Simulation summary

formula; space group; theory; result; lab value
LiMgZnInO4; I-4m2, tetragonal; r2SCAN meta-GGA; "ρ_calc 5.70 g/cm^3; energy above the lowest-energy combination of other phases 44 meV/atom; cohesive energy 4.39 eV per atom"; -
ThAgAsO; P4/mmm; r2SCAN meta-GGA; "ρ_calc 9.61 g/cm^3; energy above the lowest-energy combination of other phases 74 meV/atom; cohesive energy 5.59 eV per atom; density of states at the Fermi energy 0.17 per eV per atom"; -
silver bismuth niobium oxide (Ag2BiNbO6); R3, rhombohedral; r2SCAN meta-GGA; "ρ_calc 7.22 g/cm^3; energy above the lowest-energy combination of other phases 118 meV/atom; cohesive energy 4.48 eV per atom"; -
titanium thallium boride (Ti6TlB11); Cmmm, orthorhombic; r2SCAN meta-GGA; "ρ_calc 5.66 g/cm^3; energy above the lowest-energy combination of other phases 33 meV/atom; cohesive energy 6.46 eV per atom; density of states at the Fermi energy 0.15 per eV per atom"; -
copper tungsten oxide (Cu3W2O8); P-1, triclinic; r2SCAN meta-GGA; "ρ_calc 7.44 g/cm^3; energy above the lowest-energy combination of other phases 18 meV/atom; cohesive energy 5.52 eV per atom"; -
AgV2O6; Pbcn; r2SCAN+U; "ρ_calc 5.16 g/cm^3; energy above the lowest-energy combination of other phases 58 meV/atom"; -
Na2B4N5H; Pnma, orthorhombic; DFT (PBEsol); ρ_calc 2.01 g/cm^3; -
potassium platinum telluride (K2PtTe2); Immm, orthorhombic; r2SCAN meta-GGA; "ρ_calc 5.37 g/cm^3; energy above the lowest-energy combination of other phases -45 meV/atom; cohesive energy 3.35 eV per atom"; -
Hf2O2SeS; P4mm; r2SCAN+rVV10; "ρ_calc 9.88 g/cm^3; energy above the lowest-energy combination of other phases 64 meV/atom; cohesive energy 6.86 eV per atom"; -
Sr-Pt-Al compound SrPtAl4; Pmma, orthorhombic; r2SCAN meta-GGA; "ρ_calc 5.40 g/cm^3; energy above the lowest-energy combination of other phases 84 meV/atom; cohesive energy 4.26 eV per atom; density of states at the Fermi energy 0.25 per eV per atom"; -
platinum gallium germanide (Pt2GaGe); P21/m, monoclinic; r2SCAN meta-GGA; "ρ_calc 13.65 g/cm^3; energy above the lowest-energy combination of other phases -17 meV/atom; cohesive energy 5.13 eV per atom; density of states at the Fermi energy 0.19 per eV per atom"; -
Er-Pt-Ga compound ErPt3Ga2; P63/mmc, hexagonal; r2SCAN meta-GGA; "ρ_calc 14.66 g/cm^3; energy above the lowest-energy combination of other phases -27 meV/atom; density of states at the Fermi energy 0.32 per eV per atom"; -
Cs-Pt-Ga compound CsPt5Ga8; P4/mbm, tetragonal; r2SCAN meta-GGA; "ρ_calc 9.65 g/cm^3; energy above the lowest-energy combination of other phases 193 meV/atom; cohesive energy 4.12 eV per atom; density of states at the Fermi energy 0.37 per eV per atom"; -
calcium metaphosphate (CaP2O6); C2/c, monoclinic; r2SCAN+rVV10; "ρ_calc 2.76 g/cm^3; energy above the lowest-energy combination of other phases 18 meV/atom; cohesive energy 5.68 eV per atom"; CaP2O6 (phase not stated): density 2.82 g/cm³ (298 K)
NaNd3SiS7; P63; r2SCAN meta-GGA; "ρ_calc 4.45 g/cm^3; energy above the lowest-energy combination of other phases 9 meV/atom"; -
sodium barium oxide (Na2Ba4O5); R-3m, rhombohedral; r2SCAN+rVV10; "ρ_calc 5.54 g/cm^3; energy above the lowest-energy combination of other phases 14 meV/atom; cohesive energy 4.73 eV per atom"; -
BaB2Se6; Cmce; r2SCAN+rVV10; "ρ_calc 4.70 g/cm^3; energy above the lowest-energy combination of other phases 6 meV/atom; cohesive energy 4.13 eV per atom"; -
LuScN2; R-3m; r2SCAN meta-GGA; "ρ_calc 8.35 g/cm^3; energy above the lowest-energy combination of other phases 22 meV/atom; cohesive energy 6.59 eV per atom"; -
Tm-Lu-Al compound TmLu3Al8; R3m, rhombohedral; r2SCAN meta-GGA; "ρ_calc 6.57 g/cm^3; energy above the lowest-energy combination of other phases 0 meV/atom; density of states at the Fermi energy 0.57 per eV per atom"; -
CaRh(OH)Te2; R3m, rhombohedral; r2SCAN+rVV10; "ρ_calc 6.01 g/cm^3; cohesive energy 4.34 eV per atom"; -
Hf2TiAu2C2; R-3m; r2SCAN meta-GGA; "ρ_calc 13.06 g/cm^3; cohesive energy 6.43 eV per atom; density of states at the Fermi energy 0.30 per eV per atom"; -
RbZr4Cl5; P2/c; r2SCAN+rVV10; "ρ_calc 4.17 g/cm^3; energy above the lowest-energy combination of other phases 20 meV/atom; cohesive energy 4.84 eV per atom; density of states at the Fermi energy 0.10 per eV per atom"; -
B37N35; Cm, monoclinic; r2SCAN meta-GGA; "ρ_calc 2.18 g/cm^3; energy above the lowest-energy combination of other phases 62 meV/atom; cohesive energy 6.79 eV per atom"; -
AgCu2PS4; Pmn21; r2SCAN meta-GGA; "ρ_calc 4.43 g/cm^3; energy above the lowest-energy combination of other phases -2 meV/atom; cohesive energy 3.57 eV per atom"; -
B2 RuGa; Pm-3m; r2SCAN meta-GGA; "ρ_calc 10.52 g/cm^3; cohesive energy 4.89 eV per atom; density of states at the Fermi energy 0.877 per eV per atom"; -
Pr-Ni-Ga compound PrNiGa; Pnma, orthorhombic; r2SCAN meta-GGA; "ρ_calc 7.75 g/cm^3; energy above the lowest-energy combination of other phases 15 meV/atom; density of states at the Fermi energy 0.64 per eV per atom"; -
Ti-Mo-Tc compound TiMoTc; Cmmm, orthorhombic; r2SCAN meta-GGA; "ρ_calc 8.87 g/cm^3; energy above the lowest-energy combination of other phases 54 meV/atom; cohesive energy 5.88 eV per atom; density of states at the Fermi energy 0.65 per eV per atom"; -
Ta6NbVP8; Pmm2; DFT (PBEsol); "ρ_calc 10.11 g/cm^3; energy above the lowest-energy combination of other phases 11 meV/atom; density of states at the Fermi energy 0.05 per eV per atom"; -
lead chromium osmium oxide (Pb8Cr7OsO32); P1, triclinic; r2SCAN meta-GGA; "ρ_calc 6.34 g/cm^3; energy above the lowest-energy combination of other phases 17 meV/atom; cohesive energy 4.72 eV per atom"; -
CrB6O12; R-3; r2SCAN+rVV10; "ρ_calc 2.38 g/cm^3; energy above the lowest-energy combination of other phases 191 meV/atom; cohesive energy 6.19 eV per atom"; -
sodium lithium oxide (NaLiO); Pnma, orthorhombic; r2SCAN meta-GGA; "ρ_calc 2.11 g/cm^3; energy above the lowest-energy combination of other phases 41 meV/atom; cohesive energy 3.46 eV per atom"; -
tetragonal tungstic oxide; P4/ncc, tetragonal; r2SCAN+U; "ρ_calc 7.11 g/cm^3; energy above the lowest-energy combination of other phases -53 meV/atom"; WO3 (P21/c): density 7.16 g/cm³ (specific gravity)